First-principles data

formula	space group	functional	interband ε2 (3 eV)	interband ε2 (5 eV)
Ba3Ga2	C2/c, No. 15	DFT (r2SCAN)	8.5	4.4
Ti3Al	I4/mmm, No. 139	DFT (r2SCAN)	15	6.8